We ran transition-state theory on r2SCAN+rVV10 on the reaction PH2* + H* → PH* + H2(g) (elimination from an adsorbed fragment; the group's H leaves with the other site's H, and its P atom bonds to that site) at two neighbouring atoms of a step's edge (Si-PH2 and Si-H) on stepped silicon (001)-(2×1) surface, nonrebonded SB edge structure, all other surface sites capped by H (surface supercell of 4.73 nm²) (remark: not checked against measurements) and found that its log10 of the rate coefficient for crossing the barrier, in s⁻¹, at 400 °C is -3.0, its log10 of the rate coefficient for crossing the barrier, in s⁻¹, at 600 °C is 0.9, its log10 of the rate coefficient for crossing the barrier, in s⁻¹, at 800 °C is 3.4 and its log10 of the rate coefficient for crossing the barrier, in s⁻¹, at 1000 °C is 5.0.
When the reaction H* + H* → H2(g) (recombinative desorption) at the two atoms of one dimer (Si-H and Si-H) on otherwise clean (001) surface of Si0.5Ge0.5, 2×1 reconstructed (surface supercell of 2.46 nm²) is calculated with transition-state theory on RPBE//r2SCAN+rVV10 (remark: r2SCAN+rVV10 missed its lab check on barriers; one random arrangement of the alloy), the log10 of the rate coefficient for crossing the barrier, in s⁻¹, at 400 °C is -3.2, the log10 of the rate coefficient for crossing the barrier, in s⁻¹, at 600 °C is 0.7, the log10 of the rate coefficient for crossing the barrier, in s⁻¹, at 800 °C is 3.1 and the log10 of the rate coefficient for crossing the barrier, in s⁻¹, at 1000 °C is 4.7.
We ran transition-state theory on ωB97M-V//r2SCAN+rVV10 on the reaction O-HfBr3* + H2S → O-HfBr2(SH)* + HBr (co-reactant's ligand exchange; following O-H* + HfBr4 → O-HfBr3* + HBr; the grafted Hf is bonded to one O and one OH of the surface) on SiO2(101) surface (α-cristobalite) bearing 4.9 OH/nm² as single silanols (surface supercell of 1.63 nm²) (remark: r2SCAN+rVV10 missed its lab check on barriers; the products lie above the transition state) and found that its log10[k(300 °C)/s⁻¹], starting from the adsorbed state is 1.8 and its log10[k(400 °C)/s⁻¹], starting from the adsorbed state is 3.3.